1. amorphous gallium-zinc oxide (2:1 Ga:Zn), O atom (bonded to 2 Ga and 1 Zn; 2.53 Å from the defect) at interstitial H (charge +1; as a hydroxyl; nearest metals Zn at 2.3 Å, Ga at 2.4 Å, Zn at 2.8 Å, Ga at 3.0 Å and Ga at 3.1 Å): LAK on r2SCAN geometries (remark: such values missed their lab check; a learned potential made the glass) ¹⁷O QCC (C_Q) 5.85 MHz
2. clean Ag(111), surface Ag atom (bonded to 9 Ag, and to Ti of the adsorbate; level with the adsorbate-free surface's top heavy atom; one of 2 alike) beside the adsorbed product of the step TiCl4 → TiCl3* + Cl*, coverage 0.87 × 10¹⁴ cm⁻²: r2SCAN+rVV10 (remark: the product may have lower forms) smallest bond length d(Ag–Ag) 2.85 angstrom, largest bonded Ag–Ag distance 2.92 angstrom, length of the Ag-Ti bond to the adsorbed species 3.27 angstrom
3. 5-atom rhodium cluster adsorbed on the α-cristobalite SiO₂(101) surface bearing 2.4 trimethylsiloxy and 2.4 OH groups per nm², adsorption only, no surface reaction: GGA-PBEsol (remark: the same calculation in r2SCAN+rVV10 missed its lab check; may include a change of the surface itself; an atom lies within the surface; rests on an intact structure that is metastable against reacting with the surface; the flat form isn't level) energy of the heaped or upright form relative to the flat-lying form -0.92 eV
4. isolated Mn adatom on a 1T-ZrS₂ monolayer: transition-state theory on PBEsol with r2SCAN+rVV10's prefactor (remark: the same calculation in r2SCAN+rVV10 missed its lab check on barriers; a closer site of lower spin may have been missed) hop frequency per pathway in the easiest direction at 25 °C 0.0017 s⁻¹, hop frequency per pathway in the easiest direction at 100 °C 2.1 s⁻¹, hop frequency per pathway in the easiest direction at 250 °C 7000 s⁻¹, hop frequency per pathway in the easiest direction at 400 °C 630000 s⁻¹
5. Al(N(CH3)2)Cl2 adsorbed on Al/Cu-terminated θ-CuAl2(101): r2SCAN+rVV10//rev-vdW-DF2 (remark: the same calculation in rev-vdW-DF2 missed its lab check on binding energies) free energy of adsorption with harmonic vibrational contributions at 200 °C and 10 Pa -1.03 eV, free energy of adsorption with harmonic vibrational contributions at 300 °C and 10 Pa -0.75 eV, free energy of adsorption with harmonic vibrational contributions at 400 °C and 10 Pa -0.48 eV
6. pristine surface of amorphous Al₂O₃, C atom (in C2H5Zn; bonded to 2 H, C and Zn) of reacted ZnEt2 (split into C2H5Zn (on O) and C2H5 (on Al)), coverage 0.90 × 10¹⁴ cm⁻²: r2SCAN ΔSCF on r2SCAN+rVV10 geometries (remark: not checked against measurements; one small patch, and a learned potential made the glass; other products may be lower) carbon 1s core-level binding energy shift relative to C with 2 H, C and Zn neighbours in gaseous diethylzinc -0.13 eV, ΔEi for C 1s relative to C bonded to 2 H, C and Zn in gaseous ZnEt2 0.68 eV, final-state (screening) part of the C 1s shift (relative to C bonded to 2 H, C and Zn in gaseous ZnEt2) -0.81 eV
7. loss of neutral NiPr₂ from BCl₂(NiPr₂)⁻ to form BCl₂⁻ in the gas phase: ωB97M-V//ωB97X-D3(BJ) (remark: not checked against measurements; the ion is at best metastable; a dipole-bound anion wouldn't show in this basis) dissociation energy at 0 K 3.23 eV
8. amorphous indium-zinc oxide (2:1 In:Zn), O atom (bonded to 2 In and 2 Zn; 2.95 Å from the defect) at an O vacancy holding two H (charge +2; as one H on metal and a hydroxyl; the missing O was bonded to 4 In; nearest metals In at 1.9 Å, In at 2.4 Å, In at 2.5 Å, In at 2.9 Å and Zn at 3.5 Å): r²SCAN (remark: such values missed their lab check; a learned potential made the glass; the sign means little, as η is near 1) ¹⁷O QCC (C_Q) 1.40 MHz, electric field gradient asymmetry parameter 0.91